With rev-vdW-DF2, we obtain for Ru(dmbd)(CO)3* → Ru(CH3C(CH)C(CH2)CH3)(CO)3* + H* on Ru(10-15) with 5.9 CO nm⁻² preadsorbed (1.69 nm² cell, dmbd: 2,3-dimethylbutadiene) (remark: this method missed its lab check on clean surfaces' barriers; the clean surface was searched harder than the layer) an energy of the transition state less that on the clean surface, both relative to the gas of 0.62 eV.

Calculations on the reaction Rh(C2H4)2(acac)* → Rh(C2H4)(acac)* + C2H4* on Rh(111) precovered with 10.2 O per nm² (1.57 nm² cell, acac: acetylacetonate) with r2SCAN+rVV10//rev-vdW-DF2 (remark: the same calculation in rev-vdW-DF2 missed its lab check on clean surfaces' barriers; the energy of spin polarization is rev-vdW-DF2's; the slab's lower magnetic state isn't used; it binds differently on the clean surface; the clean surface's value is doubtful) yield an energy of the transition state less that on the clean surface, both relative to the gas of 2.09 eV.

With RPBE//rev-vdW-DF2, we obtain for the reaction Co(acac)2* → Co(acac)* + acac* on Al/Co-terminated CoAl(110) precovered with 5.0 CH3 per nm² (1.6 nm² cell, acac: acetylacetonate) (remark: may include the slab's own magnetism; the layer rearranges into a higher form than its reference, and a lower one may exist; the clean surface was searched harder than the layer; getting through the layer probably has a higher barrier; only an estimate, as no saddle converged; it binds differently on the clean surface) an energy of the transition state less that on the clean surface, both relative to the gas of 0.72 eV.

Calculations on the reaction Si3H8* → SiH3SiH2* + SiH3* on Si-terminated IrSi(011) (axes b < a < c) precovered with 4.4 PF3 per nm² (1.57 nm² cell) with rev-vdW-DF2 (remark: this method missed its lab check on clean surfaces' barriers; it binds differently on the clean surface; the clean surface's value is doubtful; further bonds break past the saddle) yield an energy of the transition state less that on the clean surface, both relative to the gas of 1.94 eV.

Calculations on the reaction Ni(iPr-dad)2* → Ni(iPr-dad)* + iPr-dad* on Ni/Si-terminated NiSi(111) precovered with 3.9 Cl per nm² (1.54 nm² cell, iPr-dad: 1,4-diisopropyl-1,4-diazabutadiene) with r2SCAN+rVV10//rev-vdW-DF2 (remark: the same calculation in rev-vdW-DF2 missed its lab check on clean surfaces' barriers; the search may have missed a lower arrangement of the layer; the clean surface's value is doubtful; it binds differently on the clean surface) yield an energy of the transition state less that on the clean surface, both relative to the gas of 1.88 eV.

With r2SCAN+rVV10//rev-vdW-DF2, we obtain for the reaction MoO2(acac)2* → MoO(acac)2* + O* on Mo(110) precovered with 4.6 NH per nm² (1.75 nm² cell, acac: acetylacetonate) (remark: the same calculation in rev-vdW-DF2 missed its lab check on clean surfaces' barriers; the barrier may be too high, as the path starts above the reactants' lowest state; the layer rearranges into a higher form than its reference, and a lower one may exist; it binds differently on the clean surface) an energy of the transition state less that on the clean surface, both relative to the gas of 0.97 eV.

Calculations on the reaction CoCp2* → Co(cyclo[CCHCHCHCH])(Cp)* + H* on Co/Si-terminated CoSi(100) precovered with 2.6 N(CH3)2 per nm² (1.56 nm² cell) with RPBE//rev-vdW-DF2 yield an energy of the transition state less that on the clean surface, both relative to the gas of 1.04 eV.

With RPBE//rev-vdW-DF2, we obtain for Ni(CO)4_ads → Ni(CO)3_ads + CO_ads on the Al/Ni-terminated (110) face of NiAl (areal density of preadsorbed Ni = 22.4 nm⁻²) (0.94 nm² cell) (remark: the clean surface was searched harder than the layer; the clean surface's value is doubtful) an energy of the transition state less that on the clean surface, both relative to the gas of -0.41 eV.

With rev-vdW-DF2, we obtain for the reaction Ir(EtCp)(chd)* → Ir(cyclo[C(CHCH3)CHCHCHCH])(chd)* + H* on Ir(111) precovered with 5.6 NH per nm² (1.61 nm² cell, chd: 1,3-cyclohexadiene) (remark: this method missed its lab check on clean surfaces' barriers; the barrier may be too high, as the path starts above the reactants' lowest state; counts from the reactant's rearranged layer; the top may be too high, as its layer is in a higher form than the reactant's; the search may have missed a lower arrangement of the layer; it binds differently on the clean surface) an energy of the transition state less that on the clean surface, both relative to the gas of 1.28 eV.

With r2SCAN+rVV10//rev-vdW-DF2, we obtain for the dissociation of adsorbed SiH2Cl2 into adsorbed SiHCl2 and adsorbed H on the Si-terminated (011) surface of PtSi (b < a < c setting) precovered with 17.7 Pt per nm² (1.58 nm² cell) (remark: the same calculation in rev-vdW-DF2 missed its lab check on clean surfaces' barriers; it binds differently on the clean surface) an energy of the transition state less that on the clean surface, both relative to the gas of -0.70 eV.

Calculations on the reaction Ti(N(CH3)2)2Cl2* → Ti(CH3NCH2)(N(CH3)2)Cl2* + H* on Al-terminated γ-TiAl(110) precovered with 7.3 Cl per nm² (1.37 nm² cell) with optB88-vdW//rev-vdW-DF2 (remark: the same calculation in rev-vdW-DF2 missed its lab check on clean surfaces' barriers; the layer has a lower arrangement that the search missed; the barrier may be too high, as the path starts above the reactants' lowest state; the surface itself rearranges; counts from the reactant's rearranged layer; the top may be too high, as its layer is in a higher form than the reactant's; the search may have missed a lower arrangement of the layer; may include a further rebuilding of the surface; the layer is metastable; the barrier may be too low, as DFT didn't follow the whole path; it binds differently on the clean surface) yield an energy of the transition state less that on the clean surface, both relative to the gas of 0.99 eV.

Calculations on the reaction AlI3* → AlI2* + I* on Al-terminated θ-CuAl2(001) precovered with 8.2 Cl per nm² (1.46 nm² cell) with RPBE//rev-vdW-DF2 (remark: the surface itself rearranges; the layer rearranges into a higher form than its reference, and a lower one may exist; it binds differently on the clean surface; the clean surface's value is doubtful) yield an energy of the transition state less that on the clean surface, both relative to the gas of 2.40 eV.

With RPBE//rev-vdW-DF2, we obtain for the decomposition of NbCl5* to NbCl4* + Cl* over silicon-terminated NbSi2(10-12) with preadsorbed iodine (5.2 atoms/nm²) (1.53 nm² cell) (remark: only an estimate, as no saddle converged; it binds differently on the clean surface) an energy of the transition state less that on the clean surface, both relative to the gas of 1.15 eV.

With RPBE//rev-vdW-DF2, we obtain for the dissociation of Si3H8* into SiH3SiH2* and SiH3* on the Si-terminated NiSi2(111) slab precovered by PF3 at 1.7 per nm² (1.15 nm² cell) (remark: only an estimate, as no saddle converged) an energy of the transition state less that on the clean surface, both relative to the gas of 0.01 eV.

Calculations on the reaction Ru(dmbd)(CO)3* → Ru(CO)3* + dmbd* on Al-terminated RuAl(100) precovered with 14.9 Al per nm² (1.61 nm² cell, dmbd: 2,3-dimethylbutadiene) with RPBE//rev-vdW-DF2 (remark: the barrier may be far too high, as the path may not begin at the reactant's lowest pose; the layer is metastable; only an estimate, as no saddle converged; the clean surface's value is doubtful; further bonds break past the saddle; it binds differently on the clean surface) yield an energy of the transition state less that on the clean surface, both relative to the gas of 0.58 eV.

With RPBE//rev-vdW-DF2, we obtain for the reaction Si2H6* + Cl* → SiH3SiH2* + HCl* on Si-terminated CoSi2(111) precovered with 9.0 Cl per nm² (1.12 nm² cell) (remark: the barrier may be too high, as the path starts above the reactants' lowest state; the surface itself rearranges; the layer rearranges into a higher form than its reference, and a lower one may exist; may include a further rebuilding of the surface; it binds differently on the clean surface) an energy of the transition state less that on the clean surface, both relative to the gas of 3.53 eV.

With rev-vdW-DF2, we obtain for the reaction SiH2I2* → SiHI2* + H* on Si-terminated tetragonal WSi2(112) precovered with 12.9 O per nm² (1.24 nm² cell) (remark: this method missed its lab check on clean surfaces' barriers; the surface itself rearranges; may include a further rebuilding of the surface; it binds differently on the clean surface) an energy of the transition state less that on the clean surface, both relative to the gas of 0.92 eV.

Calculations on the reaction Sc(MeCp)3* → Sc(cyclo[C(CH2)CHCHCHCH])(MeCp)2* + H* on Al/Sc-terminated Al3Sc(111) precovered with 6.9 H per nm² (2.03 nm² cell) with optB88-vdW//rev-vdW-DF2 (remark: the same calculation in rev-vdW-DF2 missed its lab check on clean surfaces' barriers; the barrier may be too high, as the path starts above the reactants' lowest state; the search may have missed a lower arrangement of the layer) yield an energy of the transition state less that on the clean surface, both relative to the gas of 0.52 eV.

With RPBE//rev-vdW-DF2, we obtain for the reaction SiH* → H* + Si* on Si-terminated Mo3Si(110) precovered with 8.9 C per nm² (1.35 nm² cell) (remark: the barrier may be far too high, as the path may not begin at the reactant's lowest pose; the surface itself rearranges; the layer rearranges into a higher form than its reference, and a lower one may exist; may include a further rebuilding of the surface) an energy of the transition state less that on the clean surface, both relative to the gas of 1.29 eV.

With optB88-vdW//rev-vdW-DF2, we obtain for Al(CH3)2Cl* → Al(CH3)Cl* + CH3* over RhAl(110) terminated by Al and Rh, F precoverage 11.9 nm⁻² (1.01 nm² cell) (remark: the same calculation in rev-vdW-DF2 missed its lab check on clean surfaces' barriers; the layer has a lower arrangement that the search missed; the saddle has no imaginary mode on a rigid slab; the surface itself rearranges; the layer rearranges into a higher form than its reference, and a lower one may exist; may include a further rebuilding of the surface; it binds differently on the clean surface) an energy of the transition state less that on the clean surface, both relative to the gas of -0.12 eV.

Calculations on the elementary step SiHCl3* → SiHCl2* + Cl* on the Si termination of C54-TiSi2(111) at 8.8 nm⁻² Si precoverage (1.36 nm² cell) with RPBE//rev-vdW-DF2 (remark: it binds differently on the clean surface) yield an energy of the transition state less that on the clean surface, both relative to the gas of 0.18 eV.